We ran r²SCAN+rVV10 on MoWSe6 (space group Amm2) and found that its formation energy from the elements is 0.0 eV atom⁻¹. When CsInF$_3$ (space group R-3) is calculated with SevenNet-l3i5 (machine-learned potential), the formation energy from the elements is -2.6 eV atom⁻¹. We ran SCAN+rVV10 on TiPdSi (space group Pnma) (remark: doubtful: it includes the strain energy of another functional's geometry) and found that its formation energy from the elements is -0.9 eV atom⁻¹. When Y$_5$RhPd$_4$ (space group P4/mmm) is calculated with r²SCAN+rVV10, the formation energy from the elements is -0.9 eV atom⁻¹. When Mo5WGe6Si6 (space group Amm2) is calculated with N12 (remark: doubtful: it includes the strain energy of another functional's geometry), the formation energy from the elements is -0.5 eV atom⁻¹. When In$_6$Ga$_2$TeSe$_7$ (space group Cm) is calculated with PET-OMat-S+D3(BJ) (machine-learned potential), the formation energy from the elements is -0.5 eV atom⁻¹. We ran DFT (PBEsol) on Zr$_4$RuOs$_3$Fe$_4$Sn$_4$ (space group P-43m) and found that its formation energy from the elements is -0.3 eV atom⁻¹. When MgScIr2Ga2 (space group P-3m1) is calculated with r2SCAN meta-GGA, the formation energy from the elements is -0.7 eV atom⁻¹. When CsAgBr$_3$ (space group I4/mmm) is calculated with PET-OMat-S (machine-learned potential), the formation energy from the elements is -1.1 eV atom⁻¹. We ran r2SCAN meta-GGA on Ba$_2$HgSb$_2$ (space group Cmc2$_1$) and found that its formation energy from the elements is -1.0 eV atom⁻¹. We ran DFT-LDA on In$_5$Ga$_3$Se$_8$ (space group Pm) (remark: doubtful: it includes the strain energy of another functional's geometry) and found that its formation energy from the elements is -0.5 eV atom⁻¹. When diniobium pentoxide (Nb$_2$O$_5$) (space group C2/m) is calculated with OFR2 (remark: doubtful: it relaxed to a cell whose proportions differ from the given one's by over 8%), the formation energy from the elements is -2.6 eV atom⁻¹. When Nb2O5 (α, P2/m) is measured, the formation enthalpy is -1899.5 kJ/mol, or -2.8125 eV/atom (298 K). We ran PET-OMat-S (machine-learned potential) on Ba$_3$Au$_3$In$_6$Si$_2$Ge (space group Fmm2) and found that its formation energy from the elements is -0.5 eV atom⁻¹. When Rb2RuCl4Br2 (space group I4/mmm) is calculated with r2SCAN meta-GGA, the formation energy from the elements is -1.4 eV atom⁻¹. When Ti$_2$Ge (space group I4/mcm) is calculated with SCAN+rVV10 (remark: doubtful: it includes the strain energy of another functional's geometry), the formation energy from the elements is -0.7 eV atom⁻¹. When CdHg$_3$Te$_4$ (space group I-42m) is calculated with PET-MAD-S 1.6 (machine-learned potential), the formation energy from the elements is -0.3 eV atom⁻¹.